Simulation summary

[hybrid DFT (HSE06)] tetragonal NdPaO4 (No. 141) (remark: 4f levels left out): calculated E_gap = 4.40 eV